Within r²SCAN+rVV10//rev-vdW-DF2, the reaction Si3H8* + Cl* → SiH3SiH2SiH2* + HCl* on Si-terminated IrSi(011) (axes b < a < c) precovered with 7.6 Cl per nm² (1.57 nm² cell) (remark: the same calculation in rev-vdW-DF2 missed its lab check on clean surfaces' barriers; the layer rearranges into a higher form than its reference, and a lower one may exist; it binds differently on the clean surface; the clean surface's value is doubtful) is found to have a difference in gas-referenced transition-state energy between the covered and clean surfaces (covered − clean) of 2.86 eV.